formula & case & functional & remark & lower limit of log10 r$_{uptake}$(W(110)) − log10 r$_{uptake}$(Si$_3$N$_4$) at 150 °C & lower limit of log10 r$_{uptake}$(W(110)) − log10 r$_{uptake}$(Si$_3$N$_4$) at 250 °C & lower limit of log10 r$_{uptake}$(W(110)) − log10 r$_{uptake}$(Si$_3$N$_4$) at 350 °C & upper limit of log10 of the uptake rate on W(110) over that on Si$_3$N$_4$ at 150 °C & upper limit of log10 of the uptake rate on W(110) over that on Si$_3$N$_4$ at 250 °C & upper limit of log10 of the uptake rate on W(110) over that on Si$_3$N$_4$ at 350 °C \\
\hline
bare W(110) against amorphous Si$_3$N$_4$ having 4.3 NH$_2$ and 4.3 NH sites per nm² & initial uptake of HfCl4 after the inhibitor CF3COOH (100 Pa; a full layer wherever it stays), 10 Pa precursor partial pressure & transition-state theory on rev-vdW-DF2//r2SCAN+rVV10 (no better than guessing on published processes) & this method missed its lab check on sticking probabilities; first steps on ideal surfaces, not a film's selectivity; one patch of a glass that a learned potential made; the limits are for a further step that takes 1 s or no time; the slab has a lower form; this approach missed its lab check on selectivity; uptake on Si3N4 is rough; uptake on W(110) is rough & 10.1 & 5.9 & 3.0 & 13.2 & 11.8 & 10.8 \\